DFT results

PF3 on Ru(0001) by rev-vdW-DF2 -> shortest P–Ru bond length between adsorbate and surface 2.20 Å, F–P bond distance in the adsorbate 1.58 Å
PH3 adsorbed on the clean RuAl(110) surface, adsorbed without dissociation, 1.00/nm² by RPBE (remark: at best metastable, as a reacted form is lower in r2SCAN+rVV10) -> shortest bond from adsorbate P to surface Ru 2.31 Å